DFT results

beryllium cadmium selenide (BeCdSe2) (P-4m2, tetragonal) by DFT-PBEsol (remark: doubtful: the cell and its end members may not have kept one structure) -> excess enthalpy over a mechanical mixture of F-43m BeSe and F-43m CdSe 69.92 meV/atom